DFT (PBEsol) predicts that Pca2₁ Hf₀.₅Zr₀.₅O₂ with an uncompensated oxygen-vacancy concentration of 3.12% of the O sublattice (biaxially strained (-2%) (111) film, one Hf₁₆Zr₁₆O₆₂ special quasi-random supercell, monodomain state, direction 1 the long axis and direction 3 the polar axis, with P measured from fluorite) (remark: not checked against measurements) has an e33 of -2.27 C/m2, an e31 of -1.10 C/m2, an e32 of -1.63 C/m2, an e15 of -0.16 C/m2 and an e24 of 0.75 C/m2.
DFT (PBEsol) predicts that cation-codoped polar orthorhombic HfO₂ containing In (3.12% of cation sites) and Ta (3.12% of cation sites) (zero stress, single Hf₃₀InTaO₆₄ SQS, single domain, axis 1 ∥ long axis, axis 3 ∥ P (fluorite reference)) (remark: not checked against measurements) has an e33 of -1.34 C/m2, an e31 of -1.67 C/m2, an e32 of -1.41 C/m2, an e15 of -0.24 C/m2 and an e24 of 0.68 C/m2.
r2SCAN+rVV10 gives polar o-HfO₂ co-doped with cation-site Y (6.25%) and anion-site F (3.12%) (zero stress, single Hf₃₀Y₂O₆₂F₂ SQS, single domain, axis 1 ∥ long axis, axis 3 ∥ P (fluorite reference)) (remark: not checked against measurements) an e33 of -1.37 C/m2, an e31 of -1.50 C/m2, an e32 of -1.41 C/m2, an e15 of -0.24 C/m2 and an e24 of 0.62 C/m2.
DFT-LDA predicts that wurtzite Al0.67Sc0.33N with Hf on 6.25% of the cation sites and compensating vacancies on 2.08% of the cation sites (stress-free, one quasi-random Al28Sc16Hf3N48 cell, single domain) (remark: not checked against measurements) has an e33 of 3.14 C/m2, an e31 of -0.76 C/m2, an e15 of -0.21 C/m2 and an e31,f of -3.40 C/m2.